DFT results

## RuCl4(a) → RuCl3(a) + Cl(a) on the Ru(0001) surface with a preadsorbed chlorine density of 5.9 atoms/nm², surface cell area 1.02 nm²
RPBE//rev-vdW-DF2 results
remark: the barrier may be too high, as the path starts above the reactants' lowest state; only an estimate, as no saddle converged
ΔΔE_TS (covered − clean, each vs. gas phase): 3.95 eV

## O-vacancy defect near the Hf0.5Zr0.5O2(100) (orthorhombic)/Al2O3 (amorphous) interface, 2.3 Å into the amorphous Al2O3 from interface 1, total charge +1, reaction: H in the O vacancy → the vacancy + H on a nearby anion
HISS + transition-state theory with a kT/h prefactor results
remark: one path at one site in one model; the products have a lower arrangement; not checked against measurements
decadic logarithm of the ZPVE-corrected rate constant of the reverse reaction in s⁻¹ at 125 °C: 1.3
decadic logarithm of the ZPVE-corrected rate constant of the reverse reaction in s⁻¹ at 400 °C: 6.3